[r²SCAN] MoLa₃O₆ [C2/m]: volume = 17 Å³/atom